Q: What does optB88-vdW//rev-vdW-DF2 give for CH3CH2OH on the (110) surface of molybdenum precovered with 8.0 chlorine atoms per nm² (1.12 nm² cell) (remark: the same calculation in rev-vdW-DF2 missed its lab check on clean surfaces)?
A: The adsorption energy (negative if bound) is -0.70 eV and the change in adsorption energy from the clean surface (positive if weaker) is 0.26 eV.

Task: estimate the ωB97M-V//r²SCAN+rVV10 result for SiH2(NHtBu)2 adsorbed on bare wurtzite ZnO(10-10) (coverage 0.54 per nm², intact) (remark: not checked against measurements; at best metastable, as a reacted form is lower in r2SCAN+rVV10).
Answer: adsorption energy (negative if bound) -3.08 eV